First-principles data

FePt(100) [P4/mmm] on XeF2(110) [I4/mmm] was studied in r²SCAN+rVV10, where its shortest distance across equals 1.96 Å.

TeO2/InSe bilayer was studied in r²SCAN+rVV10 with HSE06 band edges, where its electron barrier from the lower sheet into the upper equals 1.12 eV.

PbBrF(001) [P4/nmm] on Ge(100) [Fd-3m] was studied in r²SCAN+rVV10, where its work of separation equals 0.378 J/m², its shortest distance across equals 3.61 Å and its interface dipole equals 0.476 eV.

Within r²SCAN+rVV10 with HSE06 band edges, the PaAs(100) [Fm-3m]/BaO2(001) [I4/mmm] interface (remark: this method failed a lab check: a barrier's change between two metals on one substrate) is found to have an electron barrier of 2.66 eV and a hole barrier of 1.19 eV.

Mo2N(001) [I41/amd] on BaCl2(100) [Pnma] was studied in r²SCAN+rVV10, where its shortest distance across equals 2.57 Å and its interface dipole equals 0.200 eV.

La2SiO5(010) [P21/c] on CaMg2Sb2(0001) [P-3m1] was studied in r²SCAN+rVV10, where its work of separation equals 0.944 J/m², its shortest distance across equals 1.93 Å and its interface dipole equals -1.18 eV.

Na(100) [Im-3m] on TiIr3(110) [Pm-3m], coincidence cell 3 was studied in r²SCAN+rVV10, where its work of separation equals 1.81 J/m², its shortest distance across equals 2.86 Å and its contact potential equals -2.05 eV.

Within r²SCAN+rVV10 with HSE06 band edges, F-43m LiAlGe(110) on P63/mmc WSe2(0001) is found to have a valence offset (film less substrate) of 1.09 eV and a conduction offset (film less substrate) of 0.000850 eV.